{"compound": "MgNi2Ga", "space_group": "P4/mmm", "system": "on the lattice of MgPd2Ga", "method": "HISS", "remark": "doubtful: it relaxed to a cell whose proportions differ from the given one's by over 8%", "lowest optical phonon at the zone centre (negative if imaginary) [cm⁻¹]": 68.16}
{"compound": "Ga6Se5S", "space_group": "P3m1", "system": "+1.6% uniaxial strain along [1-100]", "method": "rVV10", "lowest optical phonon at the zone centre (negative if imaginary) [cm⁻¹]": 15.96}